First-principles data

compound; system; method; remark; result
amorphous multicomponent oxide with In, Ga and Zn cations in a mole ratio of 1:1:2; "Zn atom (bonded to 4 O; 3.29 Å from the defect) at interstitial H (charge -1; as a hydroxyl; nearest metals Zn at 2.5 Å, Zn at 2.5 Å, Zn at 2.7 Å, Ga at 2.8 Å and In at 3.1 Å)"; r²SCAN; "such values missed their lab check; a learned potential made the glass; it may ionize in a larger cell; metals trap two of the electrons, and in HSE06 such forms are almost never as stable as charge +1; includes a lasting rearrangement of the glass; the sign means little, as η is near 1"; "quadrupole coupling C_Q of ⁶⁷Zn -13.9 MHz; field-gradient asymmetry η 0.96"
amorphous multicomponent oxide with In, Ga and Zn cations in a mole ratio of 3:1:2; "Zn atom (bonded to 4 O; 3.31 Å from the defect) at interstitial H (charge -1; as H on metal; nearest metals In at 1.9 Å, In at 2.0 Å, Zn at 2.3 Å, Zn at 2.8 Å and In at 3.2 Å)"; LAK on r²SCAN geometries; "such values missed their lab check; a learned potential made the glass; usually not the lowest form at this charge"; quadrupole coupling C_Q of ⁶⁷Zn 10.9 MHz
amorphous multicomponent oxide with In, Ga and Zn cations in a mole ratio of 3:2:1; "Zn atom (bonded to 5 O; 3.89 Å from the defect) at interstitial H (charge -1; as H on metal; nearest metals In at 1.9 Å, In at 2.2 Å, In at 2.7 Å, In at 2.8 Å and Ga at 2.9 Å)"; HSE06 on r²SCAN geometries; "such values missed their lab check; a learned potential made the glass; usually not the lowest form at this charge"; quadrupole coupling C_Q of ⁶⁷Zn -23.4 MHz
amorphous InZnO_x (In/Zn = 1/1); "Zn atom (with a share of the trapped electrons; neighbours O at 1.91, 2.00 and 2.09 Å; nearest metal In at 2.51 Å; 3.61 Å from the defect) at interstitial H (charge -1; as a hydroxyl; nearest metals Zn at 2.5 Å, In at 2.6 Å, In at 2.8 Å, Zn at 2.8 Å and In at 3.5 Å)"; r²SCAN; "such values missed their lab check; a learned potential made the glass; it may ionize in a larger cell; metals trap two of the electrons, and in HSE06 such forms are almost never as stable as charge +1; includes a lasting rearrangement of the glass"; "quadrupole coupling C_Q of ⁶⁷Zn -21.8 MHz; field-gradient asymmetry η 0.47"